When Ca3Ni8Ag (R-3m) is calculated with r2SCAN, the volume per atom is 15.0 Å³ per atom.
When LiSn2N3 (Cmc2_1) is calculated with r2SCAN, the volume per atom is 14.1 Å³ per atom.
When Y2CuO2I3 (P4/nmm) is calculated with r²SCAN+rVV10, the volume per atom is 24.2 Å³ per atom.
We ran r2SCAN on Hf2Ge3Te (Cmcm) and found that its volume per atom is 20.8 Å³ per atom.